First-principles data

Calculations on the C_O-Ta_Hf complex in ferroelectric orthorhombic HfO2 (charge 0, spin 1/2, on the O site with 3 Hf at a mean 2.10 Å, about C1 symmetry, nucleus: Ta with 1 C at 1.96 Å and 6 O at 2.04 to 2.25 Å, part of the defect, 1.96 Å from the atom with the most spin) with DD-PBE0 on HSE06 geometries (remark: transition-metal guests' couplings missed their lab check; this charge is never the stable one; much of the isotropic part may be the PAW potential's error; the PAW potential made test molecules' isotropic parts too large; the electron may be partly the host's own; the orbital term is left out, and may be large; the isotropic part lacks core polarization) yield an isotropic ¹⁸¹Ta hyperfine coupling a of -76.2 MHz.